DFT results

Q: What does r²SCAN give for an O atom (bonded to 1 In and 3 Zn; 3.15 Å from the defect) at an O vacancy (charge 0; the missing O was bonded to 5 Zn; nearest metals Zn at 1.7 Å, Zn at 1.8 Å, Zn at 2.0 Å, Zn at 2.1 Å and Zn at 2.5 Å) in amorphous indium-zinc oxide (1:2 In:Zn) (remark: such values missed their lab check; a learned potential made the glass; it may ionize in a larger cell)?
A: The ¹⁷O quadrupolar coupling constant C_Q is 2.67 MHz and the η$_Q$ is 0.82.

Task: estimate the HSE06-D3(BJ)//r2SCAN+rVV10 with a ωB97M-V cluster correction result for the etch step (*O)SiF3 + HCl(g) + H2O(g) → *OH + H2O(g) + SiClF3(g) (HCl breaking the last Si-O back bond, with H2O as the proton's relay; once the site has reacted with 2 HF) on α-cristobalite SiO2(101) with 4.9 single silanols per nm² (1.63 nm² cell) (remark: not checked against measurements).
Answer: E$_{rxn}$ (non-interacting products minus non-interacting reactants) 0.59 eV, energy of reaction from infinitely separated reactants to surface-bound products prior to desorption -0.28 eV and total desorption energy of the two gaseous products 0.86 eV